1. YCoSn (C2/m): DFT (r2SCAN) largest sphere-integrated spin magnetic moment 0.66 μB
2. La2Pd15Au2 (R-3m): DFT (r2SCAN) Re(ε) at 633 nm -2.7, imaginary part of the relative permittivity at 633 nm 19
3. Rb2UCl5F (Cm): r²SCAN+U Cl 3p orbital occupancy per atom 5.4, barycentre of the filled part of the Cl 3p band referenced to the valence band edge E_v -2.62 eV, F 2p orbital occupancy per atom 5.4, barycentre of the filled part of the F 2p band referenced to the valence band edge E_v -5.01 eV
4. Ba4BiSbO (I4mm): r²SCAN+rVV10 shifted to the HSE06 gap refractive index perpendicular to the c axis at 589 nm 3.36, refractive index n_c at 589 nm 3.84
5. Hf8Pd3Zn (P4/mmm): DFT (r2SCAN) average volume per atom 19 A^3/atom
6. ZrIrGa5 (P4/mmm): DFT (r2SCAN) E_form -0.5 eV/atom
7. TlAs4O6Br (P6/mmm): r²SCAN+rVV10 m_h (∥ ab) 0.84 m₀, hole effective mass along the c axis 3.3 m₀
8. ZrAu6Al2 (P-3m1): DFT (r2SCAN) reflectance at 450 nm 51 %, reflectance at 550 nm 52 %, reflectance at 633 nm 54 %, reflectance at 650 nm 56 %
9. La5O4(TeO3)2I3 (C2/m): DFT (r2SCAN) electric field gradient (EFG) V_zz at tellurium nuclei -46.4 ×10²¹ V/m², Te-site field-gradient asymmetry parameter 0.16
10. Ti3V4Mo2 (C2/m): DFT (r2SCAN) E_form 0.0 eV/atom
11. HoPtSi (Pnma): DFT (r2SCAN) electric field gradient (EFG) V_zz at silicon nuclei 2.50 ×10²¹ V/m², Si-site field-gradient asymmetry parameter 0.12
12. La2Ni4AgGe3 (P-4m2): DFT (r2SCAN) plasma frequency ω_p 3.94 eV, rms band velocity at the Fermi level 3.85 ×10⁵ m/s, ρ_0 × λ 13.2 ×10⁻¹⁶ Ω m², minimum plasma frequency 2.97 eV, plasma frequency along the direction where it is highest 4.34 eV, electrical resistivity times electron mean free path (ρ·λ) for transport along the best axis 11.0 ×10⁻¹⁶ Ω m²
13. Rb2PaUS6 (Fm-3m): r²SCAN+rVV10 m_e* (DOS) 3.2 m₀, conduction-band effective DOS at room temperature 1.5e+20 per cm³, CB1–CB2 separation within the CBM spin channel 0.00 eV, m_h* 0.63 m₀, m*_DOS,h 3.2 m₀, effective density of states at the valence band edge at room temperature 1.5e+20 per cm³
14. CuZnAs2O7 (P21/c): DFT (r2SCAN) E_form -1.3 eV/atom
15. BaSrAmHfO6 (P-1): DFT (r2SCAN) Am spin moment magnitude (with SOC) 4.35 μB, net spin magnetic moment including spin–orbit interaction 4.83 μB per formula unit
16. YPd7P2 (I4/mmm): DFT (r2SCAN) mean atoms-in-molecules (AIM) charge on Y 1.75 e, mean atoms-in-molecules (AIM) charge on Pd -0.25 e, mean atoms-in-molecules (AIM) charge on P 0.00 e
17. MnPtO4 (Cmmm): r²SCAN+U Mn spin moment magnitude (with SOC) 2.77 μB, net spin magnetic moment including spin–orbit interaction 3.17 μB per formula unit
18. Li23Sr6 (Fm-3m): DFT (r2SCAN) Sr 4d partial density of states at the Fermi level per eV per Sr atom 1.15
19. SrIrAl9 (P63/mmc): DFT (r2SCAN) ε_2^inter(0.5 eV) 46, ε_2^inter(0.75 eV) 46, ε_2^inter(1 eV) 43, ε_2^inter(1.25 eV) 47, ε_2^inter(1.5 eV) 39, ε_2^inter(2 eV) 32
20. HfNi4Sn (F-43m): DFT (r2SCAN) E_form -0.4 eV/atom
21. Ti4Rh3Pt2 (C2/m): DFT (r2SCAN) mean imaginary part of the interband dielectric function from 800 to 2500 nm 45
22. PdCu4Ag (F-43m): DFT (r2SCAN) mean atoms-in-molecules (AIM) charge on Pd -0.24 e, mean atoms-in-molecules (AIM) charge on Cu 0.05 e, mean atoms-in-molecules (AIM) charge on Ag 0.06 e
23. SrEuAg2S2F2 (P4mm): DFT (r2SCAN) maximum ρλ over the transport axes 366 ×10⁻¹⁶ Ω m², spin polarization P of the electric current 9 %
24. HfZrO4 (I41md): hybrid DFT (HSE06) calculated smallest direct gap 5.44 eV, bandgap calculated with spin–orbit coupling (SOC) 5.44 eV, calculated E_g^dir (with SOC) 5.44 eV
25. PbGa2S4 (Fddd): DFT (r2SCAN) electron m* (∥ c) 0.43 m₀, m_e* along b 1.0 m₀, effective mass of electrons along the crystallographic a axis 1.6 m₀
26. CaPd6Ga12 (R-3m): DFT (r2SCAN) ε_2^inter(0.5 eV) 76, ε_2^inter(0.75 eV) 56, ε_2^inter(1 eV) 57, ε_2^inter(1.25 eV) 46, ε_2^inter(1.5 eV) 36, ε_2^inter(2 eV) 31
27. ZrCuGa (P-6m2): DFT (r2SCAN) B_0 132 GPa
28. NaRe2O2F6 (C2/m): DFT (r2SCAN) Re 5d orbital occupancy per atom 4.4, barycentre of the filled part of the Re 5d band referenced to the Fermi energy -5.27 eV, O 2p orbital occupancy per atom 4.7, barycentre of the filled part of the O 2p band referenced to the Fermi energy -5.77 eV, F 2p orbital occupancy per atom 5.5, barycentre of the filled part of the F 2p band referenced to the Fermi energy -6.27 eV
29. Ca2CuZn2Sb3 (P63/mmc): r²SCAN+rVV10 E_form -0.6 eV/atom
30. CaIrGaAl3 (Pmma): DFT (r2SCAN) Re(ε) at 633 nm 19, imaginary part of the relative permittivity at 633 nm 26
31. Zr2CoRh (P21/m): DFT (r2SCAN) maximum ρλ over the transport axes 32.9 ×10⁻¹⁶ Ω m²
32. Ba3Cr2O8 (C2): r²SCAN+U B/G ratio 2.25, longitudinal elastic wave velocity (v_l) 4.89 km/s, transverse wave speed c_T 2.58 km/s, mean sound speed 2.89 km/s, Debye characteristic temperature 343 K, minimum lattice thermal conductivity 0.89 W/mK